When CaNiGe2 (calcium nickel germanide) (space group No. 63) is calculated with r2SCAN, the net magnetic moment μ is 0.00 Bohr magnetons per atom.